Calculated properties

| formula | symmetry | case | functional | result | expt. |
|---|---|---|---|---|---|
| tetragonal Fe4 Ru1 Ti5 | P4/mmm, tetragonal | uniaxial strain ε = +0.8% along [110] | SevenNet-0 (machine-learned potential) | atomic volume 13.2 Å^3/atom | - |
| cubic Ba1 O3 P1 | Fm-3m, cubic | - | v2-sregTM | CBM effective mass 0.33 mₑ | - |
| orthorhombic hafnium oxide | Pca21, orthorhombic | +3.38% [010]/[001] shear strain | HISS+SOC | calculated band gap E_g 6.89 eV | unstrained HfO2 (phase not stated): band gap 5.8 eV (approximate value) |
| tetragonal Al3 Ru4 Ti1 | P4/mmm, tetragonal | - | r2SCAN | electronic DOS in a window of about ±0.2 eV centered on the Fermi energy 0.703 states/eV per atom | - |
| orthorhombic Al2 Co4 Ir1 Ni1 | Cmmm, orthorhombic | - | LDA | calculated band gap E_g 0.00 eV | - |
| monoclinic Co2 Fe1 Ni6 | C2/m, monoclinic | - | HSE06 | atomic volume 11.3 Å^3/atom | - |
| Fr4CdP2 | R-3m | - | r2SCAN | Debye temperature Θ_D from the average sound velocity 93.91 K | - |
| monoclinic Co1 P2 Ru1 | P21/m, monoclinic | - | r2SCAN | atomic volume 12.5 Å^3/atom | - |